Calculated properties

Task: estimate the DFT-PBEsol result for the Ru solute atom at the (111) surface of cubic copper (Cu) (space group Fm-3m, no. 225) (ruthenium coverage of one atom per 7.6 Å of step, on unreconstructed vicinal (332) with terraces of width 11.7 Å and close-packed B steps exposing triangular microfacets) (remark: not checked against measurements).
Answer: step-edge binding energy Eb (most favourable terrace site to most favourable step site, positive for attraction to the step) 0.31 eV, change in step energy per unit length on moving Ru from the terrace to the step -41 meV/Å, base-10 logarithm of the occupation of the most favourable step site relative to the most favourable terrace site (dilute Boltzmann approximation, 25 °C) 5.2, base-10 logarithm of the occupation of the most favourable step site relative to the most favourable terrace site (dilute Boltzmann approximation, 200 °C) 3.3 and base-10 logarithm of the occupation of the most favourable step site relative to the most favourable terrace site (dilute Boltzmann approximation, 400 °C) 2.3